First-principles data

crystal  symmetry  system  functional  mean isomer shift against InSb [mm/s]
La2Ir3PtSb4  No. 115  121Sb nuclear gamma resonance (NGR) spectrum  DFT (r2SCAN)  2.21
Ni12GeSb3  No. 123  121Sb nuclear gamma resonance (NGR) spectrum  DFT (r2SCAN)  3.03
NpAgSb2  No. 129  121Sb nuclear gamma resonance (NGR) spectrum  DFT (r2SCAN)  0.01
La2MnIr3Sb4  P-4m2  121Sb Mössbauer spectrum  DFT (r2SCAN)  2.17
InSb3(PO4)6  Pc  121Sb Mössbauer spectrum  DFT (r2SCAN)  10.02
La6Sb3TeSe2  No. 12  121Sb nuclear gamma resonance (NGR) spectrum  r²SCAN+rVV10  1.19
HfZrRh2Sb2  No. 6  121Sb nuclear gamma resonance (NGR) spectrum  DFT (r2SCAN)  2.60
FeAuSb6  No. 12  121Sb nuclear gamma resonance (NGR) spectrum  r²SCAN+rVV10  -1.22